Simulation summary

Cs2WO2F4 (No. 8) / DFT-r2SCAN / ρ_calc: 5.38 g/cc / energy relative to the most stable decomposition products: -76 meV atom⁻¹ / cohesion energy: 4.97 eV per atom